We ran HSE06 on a vacancy of O next to a vacancy of O in alpha-Al2O3 (R-3c) (charge +1, spin 1/2, about Ci symmetry, nucleus: Al with 5 O at 1.84 to 1.95 Å, with the most spin, mean of 2 alike) and found that its ²⁷Al CQ is 6.94 MHz, its ηQ is 0.31, its Voronoi spin population of the atom is 0.172 electrons, its atomic s spin population ρs (PAW sphere) is 0.015 electrons, its p-orbital spin population in the atom's PAW sphere is 0.025 electrons and its d contribution to the site's PAW-sphere spin magnetisation is 0.008 electrons.